First-principles data

[rev-vdW-DF2//r2SCAN+rVV10] α-Al2O3(0001), hydroxylated, 15.3 bridging OH groups/nm², reaction O-H* + VO(OiPr)3 → O-VO(OiPr)2* + iPrOH (first ligand exchange), cell cross-section 1.37 nm² parallel to the surface (remark: not checked against measurements): pre-reaction adsorption energy, negative when bound = -1.33 eV, ΔE_rxn from the separated reactants to the separated products = -0.49 eV, reaction energy from separated reactants to separated products, best site found = -0.63 eV, energy of reaction from isolated reactants to adsorbed products, before any product desorbs = -0.73 eV, desorption energy E_des (gaseous product) = 0.24 eV
[G0W0@ωB97X-D3(BJ)//ωB97X-D3(BJ)] gaseous SnCl2(C2H4), name: dichloro(ethylene)tin (remark: not checked against measurements): binding energy of occupied level 14 counted down from the HOMO, degenerate levels counted once = 25.5 eV
[DD-r2SCAN] alpha-SnO in P4/nmm, #129, vacancy on the O sublattice, M_tot = 0 μ_B at q = +2, M_tot = 1 μ_B at q = +1 (remark: one charge is never the lowest (negative U)): transition level ε(+1/+2) measured from the VBM = 0.44 eV, transition level ε(+1/+2) measured down from the CBM = 0.62 eV
[r2SCAN+rVV10] O2 adsorbed on GaAs(110), with one OH on each top Ga and one H on each top As, coverage 0.74 per nm², intact (remark: the surface is metastable, as it has a lower form; a bond of the surface opens): net Bader charge of the adsorbate = -1.35 e, adsorption-induced vacuum level shift = -0.06 eV, unsigned net spin moment of the adsorbate by Hirshfeld population analysis = 0.00 μB
[r²SCAN] amorphous Ga-Zn oxide (Ga:Zn = 1:2), O atom (bonded to 1 Ga and 2 Zn; 3.93 Å from the defect) at interstitial H (charge +1; as a hydroxyl; nearest metals Ga at 2.4 Å, Zn at 2.5 Å, Zn at 2.5 Å, Zn at 2.7 Å and Zn at 2.7 Å) (remark: such values missed their lab check; a learned potential made the glass; includes a lasting rearrangement of the glass): ¹⁷O C_Q = 5.33 MHz, EFG asymmetry parameter η = 0.52
[CCSD(T)//ωB97X-D3(BJ)] gas-phase dissociative electron attachment e⁻ + TeMe(NiPr2) → Te(NiPr2) + CH3⁻ (remark: not checked against measurements): Eth (thermochemical, 0 K) = 1.97 eV
[LDA on r2SCAN+rVV10 geometries] MFM capacitor at V = 0 (film: Pca21 Hf0.5Zr0.5O2 (001), both electrodes: W (110)), 8-cation-layer ordered-alloy film, bcc-W electrodes strained to the film lattice, monodomain, sharp interfaces, P relative to cubic fluorite, topmost cation layer fully substituted with Sc, 1/2 O vacancies at the top interface per cation in that layer, P pointing away from the top electrode (remark: not checked against measurements): out-of-plane electric field in the film (negative when opposite to the polarization) = -1.9 MV/cm
[one-shot HSE06 on r2SCAN+rVV10 orbitals and geometries] slab model of the tetragonal Hf0.5Zr0.5O2 (001) surface (P42/nmc, free-standing, 6 cation layers), orientation given in the axes of a 3.6 × 3.6 × 5.2 Å cell, Hf planes alternating with Zr planes, 1 HCl per surface, in-plane cell area 26 Å² (remark: not checked against measurements; the film left that phase as it relaxed, and what it became depends on the search; the bare film is only metastable): ΔE_ads per HCl vs. the bare slab (exothermic if negative) = -1.911 eV
[r2SCAN-D4/SMD//B3LYP-D4 with no outer waters] [V(H2O)6]³⁺(aq) + H2PO4⁻(aq) ⇌ [V(H2PO4)(H2O)5]²⁺(aq) + H2O, ligand, in any protonation state: phosphate (remark: the same calculation in ωB97M-V/SMD missed its lab check; the method's mean absolute error on like measurements is 10.1 log units): log10 of the association constant at 25 °C = 12.2
[r2SCAN ΔSCF on r2SCAN+rVV10 geometries] Pt(111) (clean surface), C atom (in C2H5Ga; bonded to 3 H and C) of reacted GaEt3 (split into C2H5Ga (on Pt) and 2 × C2H5 (on Pt)), surface concentration Γ = 0.94 nm⁻² (remark: not checked against measurements; other products may be lower): initial-state part of the C 1s shift (relative to C bonded to 3 H and C in gaseous GaEt3, after adding the adsorbate-free surface's work function) = 1.59 eV
[r2SCAN+rVV10] β-Si3N4(0001) with 6.0 NH2 and 6.0 NH per nm², band of the rock of NH2 bonded to Hf and Si (mixed with the Si-N stretch of NH2 bonded to Hf and Si; one mode per cell) at the reacting site before the step N-HfCl2(NH2)* + NH3 → N-HfCl(NH2)2* + HCl (earlier: HfCl4 binds at N-H and loses Cl as HCl, then NH3 replaces the grafted group's Cl with NH2, releasing HCl), 1.5 nm² cell (remark: such values missed their lab check in r2SCAN+rVV10): harmonic frequency = 838 1/cm
[r2SCAN+rVV10] Cl adsorbed on clean InP(110), coverage 2.7 nm⁻², simulation cell with a 1.47 nm² cross-section parallel to the surface (remark: a rebuilt layer, which a real surface needn't reach; from a provisional projection): mean Cl-In ICOHP for added chlorine bonded to 2 In = -3.51 eV, ICOBI_avg (Cl–In) for added Cl with 2 Cl–In bonds = 0.51